Q: What does LAK on r²SCAN geometries give for an O atom (bonded to 2 Ga and 1 Zn; 3.46 Å from the defect) at interstitial H (charge +1; as a hydroxyl; nearest metals Ga at 2.4 Å, In at 2.7 Å, Ga at 2.8 Å, Zn at 2.9 Å and Ga at 2.9 Å) in amorphous InGaZnO4 of low density (5.53 g/cm³) (remark: such values missed their lab check; a learned potential made the glass)?
A: The electric quadrupole coupling constant C_Q of the O-17 nucleus is 4.57 MHz.

Q: What does r²SCAN with semicore states give for an O atom (bonded to 2 Ga and 1 Zn at 1.84 to 1.98 Å) in amorphous gallium-zinc oxide (1:1 Ga:Zn) (no defects, quench #1) (remark: such values missed their lab check; a learned potential made the glass)?
A: The electric quadrupole coupling constant C_Q of the O-17 nucleus is 5.74 MHz.

Task: estimate the LAK on r²SCAN geometries result for an O atom (bonded to 4 Ga at 1.97 to 2.24 Å) in Ga2O3 with an amorphous structure (no defects, quench #2) (remark: such values missed their lab check; a learned potential made the glass).
Answer: electric quadrupole coupling constant C_Q of the O-17 nucleus 2.78 MHz

Q: What does LAK on r²SCAN geometries give for an O atom (bonded to 2 In and 2 Zn at 2.07 to 2.24 Å) in amorphous In-Ga-Zn-O (In:Ga:Zn = 5:1:6) (no defects, quench #4) (remark: such values missed their lab check; a learned potential made the glass)?
A: The electric quadrupole coupling constant C_Q of the O-17 nucleus is -3.57 MHz.

Q: What does LAK on r²SCAN geometries give for an O atom (bonded to 2 Ga and 2 Zn; 3.19 Å from the defect) at an O vacancy (charge 0; the missing O was bonded to 1 In, 1 Ga and 2 Zn; nearest metals Ga at 1.6 Å, Zn at 1.7 Å, In at 2.4 Å, Zn at 2.6 Å and Zn at 3.3 Å) in amorphous In-Ga-Zn-O (In:Ga:Zn = 1:1:4) (remark: such values missed their lab check; a learned potential made the glass)?
A: The electric quadrupole coupling constant C_Q of the O-17 nucleus is -1.98 MHz.

Q: What does r²SCAN give for an O atom (bonded to 1 In, 1 Ga and 1 Zn; to 1 In, 2 Ga and 1 Zn without the defect; 2.72 Å from the defect) at an O vacancy (charge +2; the missing O was bonded to 1 In and 2 Ga; nearest metals Ga at 2.0 Å, In at 2.4 Å, Ga at 2.6 Å, Zn at 2.6 Å and In at 3.2 Å) in amorphous In-Ga-Zn-O (In:Ga:Zn = 1:2:1) (remark: such values missed their lab check; a learned potential made the glass; includes a lasting rearrangement of the glass)?
A: The electric quadrupole coupling constant C_Q of the O-17 nucleus is 5.28 MHz and the η (EFG) is 0.50.

Task: estimate the LAK on r²SCAN geometries result for an O atom (bonded to 1 Ga and 2 Zn at 1.85 to 1.93 Å) in amorphous In-Ga-Zn oxide (In:Ga:Zn = 1:3:2) (defect-free, quenched sample 2) (remark: such values missed their lab check; a learned potential made the glass).
Answer: electric quadrupole coupling constant C_Q of the O-17 nucleus 3.94 MHz

Task: estimate the HSE06 on r²SCAN geometries result for an O atom (of a hydroxyl; neighbours In at 2.07 Å (which has 5 O), In at 2.16 Å (6 O); H at 0.999 Å; 1.0 Å from the defect) at interstitial H (charge +1; as a hydroxyl; nearest metals In at 2.7 Å, In at 2.8 Å, In at 2.9 Å, In at 3.0 Å and In at 3.1 Å) in amorphous In-Ga-Zn oxide (In:Ga:Zn = 4:1:1) (remark: such values missed their lab check; a learned potential made the glass; includes a lasting rearrangement of the glass).
Answer: electric quadrupole coupling constant C_Q of the O-17 nucleus -5.01 MHz and η (EFG) 0.75

Q: What does r²SCAN give for an O atom (bonded to 1 In and 3 Zn; 3.04 Å from the defect) at an O vacancy holding two H (charge +2; as one H on metal and a hydroxyl; the missing O was bonded to 2 In and 2 Zn; nearest metals Zn at 1.8 Å, In at 2.1 Å, In at 2.4 Å, Zn at 3.0 Å and Ga at 3.4 Å) in amorphous In-Ga-Zn-O (In:Ga:Zn = 1:1:2) (remark: such values missed their lab check; a learned potential made the glass; the sign means little, as η is near 1)?
A: The electric quadrupole coupling constant C_Q of the O-17 nucleus is 1.35 MHz and the η (EFG) is 0.95.

Q: What does r²SCAN give for an O atom (bonded to 1 In and 3 Zn; 2.91 Å from the defect) at an O vacancy holding one H (charge -1; as H on metal; the missing O was bonded to 3 In; nearest metals In at 1.8 Å, In at 2.0 Å, In at 2.5 Å, Zn at 2.6 Å and In at 3.6 Å) in amorphous In-Ga-Zn oxide (In:Ga:Zn = 3:1:1) (remark: such values missed their lab check; a learned potential made the glass; metals trap two of the electrons, and in HSE06 such forms are almost never as stable as charge +1)?
A: The electric quadrupole coupling constant C_Q of the O-17 nucleus is 3.66 MHz and the η (EFG) is 0.55.

Task: estimate the r²SCAN result for an O atom (bonded to 2 In and 1 Ga; to 2 In, 1 Ga and 1 Zn without the defect; 2.97 Å from the defect) at interstitial H (charge -1; as H on metal; nearest metals Ga at 1.7 Å, In at 1.9 Å, In at 3.0 Å, Ga at 3.0 Å and In at 3.2 Å) in amorphous In-Ga-Zn-O (In:Ga:Zn = 2:1:2) (remark: such values missed their lab check; a learned potential made the glass; usually not the lowest form at this charge).
Answer: electric quadrupole coupling constant C_Q of the O-17 nucleus 2.46 MHz and η (EFG) 0.23

Task: estimate the r²SCAN result for an O atom (bonded to 1 In and 2 Zn; 3.97 Å from the defect) at an O vacancy holding one H (charge +1; as H on metal; the missing O was bonded to 3 In and 1 Zn; nearest metals Zn at 2.2 Å, In at 2.2 Å, In at 2.3 Å, In at 2.3 Å and Zn at 3.4 Å) in amorphous In-Zn oxide (In:Zn = 2:1) (remark: such values missed their lab check; a learned potential made the glass).
Answer: electric quadrupole coupling constant C_Q of the O-17 nucleus 3.99 MHz and η (EFG) 0.54

Task: estimate the r²SCAN result for an O atom (bonded to 1 In, 1 Ga and 2 Zn at 1.87 to 2.31 Å) in amorphous In-Ga-Zn-O (In:Ga:Zn = 5:1:3) (no defects, quench #4) (remark: such values missed their lab check; a learned potential made the glass).
Answer: electric quadrupole coupling constant C_Q of the O-17 nucleus 3.73 MHz and η (EFG) 0.24

Task: estimate the r²SCAN result for an O atom (bonded to 1 In, 1 Ga and 1 Zn at 1.86 to 2.10 Å) in amorphous In-Ga-Zn-O (In:Ga:Zn = 2:1:1) (no defects, quench #3) (remark: such values missed their lab check; a learned potential made the glass).
Answer: electric quadrupole coupling constant C_Q of the O-17 nucleus 5.13 MHz and η (EFG) 0.36

Q: What does r²SCAN give for an O atom (bonded to 1 Ga and 3 Zn at 1.83 to 2.11 Å) in amorphous In-Ga-Zn-O (In:Ga:Zn = 3:1:2) (no defects, quench #7) (remark: such values missed their lab check; a learned potential made the glass)?
A: The electric quadrupole coupling constant C_Q of the O-17 nucleus is 1.81 MHz and the η (EFG) is 0.84.

Task: estimate the r²SCAN result for an O atom (bonded to 1 In and 3 Zn; 2.90 Å from the defect) at interstitial H (charge -1; as H on metal; nearest metals Zn at 1.6 Å, Zn at 1.9 Å, In at 2.7 Å, Zn at 2.9 Å and Zn at 2.9 Å) in amorphous indium-zinc oxide (1:3 In:Zn) (remark: such values missed their lab check; a learned potential made the glass; usually not the lowest form at this charge; includes a lasting rearrangement of the glass).
Answer: electric quadrupole coupling constant C_Q of the O-17 nucleus 2.56 MHz and η (EFG) 0.40

Q: What does r²SCAN give for an O atom (bonded to 4 In; 3.48 Å from the defect) at an O vacancy (charge +2; the missing O was bonded to 3 In; nearest metals In at 2.5 Å, In at 2.7 Å, In at 2.8 Å, In at 2.9 Å and In at 3.6 Å) in In2O3 with an amorphous structure (remark: such values missed their lab check; a learned potential made the glass)?
A: The electric quadrupole coupling constant C_Q of the O-17 nucleus is 2.77 MHz and the η (EFG) is 0.85.

Task: estimate the HSE06 on r²SCAN geometries result for an O atom (bonded to 3 Ga; 3.16 Å from the defect) at an O vacancy holding one H (charge -1; as H on metal; the missing O was bonded to 2 Ga and 1 Zn; nearest metals Ga at 1.2 Å, Ga at 1.8 Å, Zn at 2.5 Å, Ga at 3.3 Å and Ga at 3.3 Å) in amorphous gallium-zinc oxide (5:1 Ga:Zn) (remark: such values missed their lab check; a learned potential made the glass; metals trap two of the electrons, and in HSE06 such forms are almost never as stable as charge +1).
Answer: electric quadrupole coupling constant C_Q of the O-17 nucleus 3.64 MHz

Q: What does HSE06 on r²SCAN geometries give for an O atom (bonded to 4 Zn; 3.52 Å from the defect) at interstitial H (charge -1; as a hydroxyl; nearest metals Zn at 2.4 Å, Zn at 2.4 Å, Zn at 2.6 Å, Zn at 2.8 Å and Zn at 2.9 Å) in amorphous In-Zn oxide (In:Zn = 1:5) (remark: such values missed their lab check; a learned potential made the glass; it may ionize in a larger cell; metals trap two of the electrons, and in HSE06 such forms are almost never as stable as charge +1; includes a lasting rearrangement of the glass)?
A: The electric quadrupole coupling constant C_Q of the O-17 nucleus is 0.84 MHz.

Q: What does r²SCAN with semicore states give for an O atom (bonded to 3 Ga at 1.88 to 2.05 Å) in amorphous indium-gallium oxide (1:5 In:Ga) (no defects, quench #1) (remark: such values missed their lab check; a learned potential made the glass)?
A: The electric quadrupole coupling constant C_Q of the O-17 nucleus is 3.07 MHz.

Q: What does LAK on r²SCAN geometries give for an O atom (bonded to 4 In; to 3 In without the defect; 3.21 Å from the defect) at an O vacancy holding one H (charge +1; as H on metal; the missing O was bonded to 3 In and 1 Ga; nearest metals In at 2.1 Å, In at 2.4 Å, In at 2.5 Å, Ga at 3.2 Å and Ga at 3.4 Å) in amorphous indium-gallium oxide (3:1 In:Ga) (remark: such values missed their lab check; a learned potential made the glass; includes a lasting rearrangement of the glass)?
A: The electric quadrupole coupling constant C_Q of the O-17 nucleus is -2.81 MHz.

Task: estimate the HSE06 on r²SCAN geometries result for an O atom (bonded to 2 Ga and 1 Zn; 2.73 Å from the defect) at interstitial H (charge -1; as H on metal; nearest metals Ga at 1.5 Å, Zn at 1.7 Å, Ga at 2.9 Å, Ga at 3.3 Å and Ga at 3.4 Å) in amorphous In-Ga-Zn-O (In:Ga:Zn = 1:4:1) (remark: such values missed their lab check; a learned potential made the glass; usually not the lowest form at this charge).
Answer: electric quadrupole coupling constant C_Q of the O-17 nucleus 5.12 MHz

Q: What does r²SCAN give for an O atom (bonded to 2 In and 1 Ga at 1.86 to 2.14 Å) in amorphous In-Ga-Zn oxide (In:Ga:Zn = 10:1:1) (defect-free, quenched sample 1) (remark: such values missed their lab check; a learned potential made the glass)?
A: The electric quadrupole coupling constant C_Q of the O-17 nucleus is 4.17 MHz and the η (EFG) is 0.35.

Q: What does LAK on r²SCAN geometries give for an O atom (bonded to 2 In and 1 Zn; 2.79 Å from the defect) at an O vacancy (charge +2; the missing O was bonded to 2 In and 2 Zn; nearest metals Zn at 2.3 Å, In at 2.5 Å, Zn at 2.6 Å, In at 3.1 Å and In at 3.3 Å) in amorphous In-Ga-Zn-O (In:Ga:Zn = 4:2:3) (remark: such values missed their lab check; a learned potential made the glass)?
A: The electric quadrupole coupling constant C_Q of the O-17 nucleus is 5.83 MHz.